3C-SiC, Fe_C, net charge +2, 2 unpaired e⁻, Fe relaxes off-site to a V-Fe_i-like complex, 1E20 defects/cc, no scattering by free electrons or holes; PBEsol (partly with r²SCAN force constants) + T-matrix and Boltzmann transport (remark: the same calculation in r2SCAN missed its lab check on dopants that give free carriers; leaves out scattering by the defect's spin or reorientation; from a small supercell, whose images affect the defect strongly; rough, as it relaxed to another structure than r2SCAN's; that move may be an artifact of one k-point; rough, as its distortion may be an artifact of one k-point; sensitive to a small gap between the defect's levels); average defect scattering rate of 2 THz phonons from mass contrast alone: 0.21 ns⁻¹; average defect scattering rate of 3 THz phonons from mass contrast alone: 1.3 ns⁻¹; average defect scattering rate of 4 THz phonons from mass contrast alone: 5.8 ns⁻¹; average defect scattering rate of 6 THz phonons from mass contrast alone: 82 ns⁻¹; average defect scattering rate of 8 THz phonons from mass contrast alone: 94 ns⁻¹; average defect scattering rate of 12 THz phonons from mass contrast alone: 48 ns⁻¹